DFT results

crystal & symmetry & method & real part of the dielectric function at 633 nm & ε$_{2}$ at 633 nm \\
\hline
Ba1 Cu1 In4 & Cmcm, #63 & r²SCAN & -17 & 20 \\
CeScSi-type GdTiGe & - & r²SCAN & 5.0 & 18 \\
Co1 Cu1 Ga1 Ti1 & F$\bar{4}$3m, #216 & r²SCAN & 1.1 & 16 \\
ordered Ta$_{0.5}$Nb$_{0.5}$Mo$_{3}$ & Amm2, #38 & r²SCAN & -2.7 & 30 \\